With a mean-field microkinetic model on r²SCAN+rVV10//rev-vdW-DF2 (worse than guessing on published processes), we obtain for the TiN film grown by thermal ALD from successive TiI₄, NH₃ and H₂ exposures, in that order, on N/Ti-terminated TiN(100) (doses: 10 Pa for 2 s then 100 Pa for 10 s then 100 Pa for 10 s, with 5 s purges) (remark: this model missed its lab check; the model lacks some of a nitride's states, so a lack of growth may be false; no growth of TiN; that may be false, as this functional puts deposition too far uphill) a net N GPC at 400 °C of 0.00 atoms/nm² and a net Ti GPC at 400 °C of 0.00 atoms/nm².